Computed values

Ge2O3 [R-3] / rVV10 / conduction-band effective mass: 1.35 m₀
Fr2LuAgI5Br [I4mm] / OFR2 / conduction-band effective mass: 0.25 m₀
NaLaHf2O6 [R3] / DFT-r2SCAN / conduction-band effective mass: 1.26 m₀
In6Al2Sb5As3 [Cm] / DFT-r2SCAN (remark: doubtful: the gap is so narrow that the bands may be inverted) / conduction-band effective mass: 0.03 m₀
WMoS2Se2 [P-6m2] / BEEF-vdW / conduction-band effective mass: 0.45 m₀
CsRb2Au3As2 [R-3m] / MS0 (remark: doubtful) / conduction-band effective mass: 0.36 m₀
Cd3Zn2Se2S2Te [Imm2] / optB88-vdW (remark: doubtful: the gap is so narrow that the bands may be inverted) / conduction-band effective mass: 0.07 m₀
CaSn2S3 [I4/mmm] / mTASK / conduction-band effective mass: 0.19 m₀
Rb2PI5 [I4mm] / DFT-r2SCAN / conduction-band effective mass: 0.54 m₀
KBaGaO3 [C2/m] / PBEsol+D3(BJ) / conduction-band effective mass: 0.47 m₀
Mg4Sb2O [I4/mmm] / DFT-r2SCAN / conduction-band effective mass: 0.25 m₀
RbNaS [P-6m2] / DFT (LDA) / conduction-band effective mass: 0.26 m₀
Cs2NaTa3O9 [P-3m1] / MN15-L / conduction-band effective mass: 0.42 m₀
In2MnHgF6 [Fm-3m] / DFT-r2SCAN / conduction-band effective mass: 1.27 m₀
CsRbLi2Te2 [P4mm] / AM05 / conduction-band effective mass: 0.25 m₀
Ba2Bi2O2Te3 [C2/m] / optB88-vdW (remark: doubtful) / conduction-band effective mass: 0.26 m₀